PBE+D3(BJ) predicts that NbWS3Se in P3m1 has a formation energy of -0.96 eV per atom.
PBEsol predicts that the (010) facet of sinoite (Si₂N₂O) (film thickness 8.2 Å) (remark: doubtful: it includes the strain energy of another functional's geometry) has a surface energy of 2.18 J/m².
SCAN gives calcite-type MnCO₃ a computed widest gap near the Fermi level of 3.494 eV and a computed gap between filled and empty levels of 3.494 eV.
LDA gives a free-standing 2D crystal of rhombohedral MgGeSi₂O₆ in R3, no. 146 (2-layer) (remark: doubtful) an ionization energy of 3.60 eV.